{"formula": "MgCdSi2As4", "sg": "I-4", "xc": "r²SCAN", "V/N [Å³ per atom]": 23.6}